Simulation summary

monoclinic zirconium oxide (P21/c), H-F pair (H_i–F_i), charge -1, spin 1/2, about C1 symmetry, nucleus: Zr with 7 O at 2.11 to 2.30 Å and 1 H at 2.43 Å, with the most spin; DD-PBE0 on HSE06 geometries (remark: hardly checked against measurements for such a metal; this charge is never the stable one; much of the isotropic part may be the PAW potential's error; the isotropic part is numerically unsure by about 3 MHz; the orbital term is left out, and may be large; the isotropic part lacks core polarization); a_iso(⁹¹Zr): 69.2 MHz
ordered Hf0.5Zr0.5O2 (Pc), O-H pair (O_i–H_i), polar orthorhombic phase, Hf and Zr in alternate (001) planes, charge 0, spin 1/2, about C1 symmetry, nucleus: Zr with 8 O at 2.08 to 2.25 Å, 2.23 Å from the atom with the most spin; DD-PBE0 on HSE06 geometries (remark: this charge is never the stable one; the isotropic part is numerically unsure by about 3 MHz; the isotropic part lacks core polarization); a_iso(⁹¹Zr): 11.8 MHz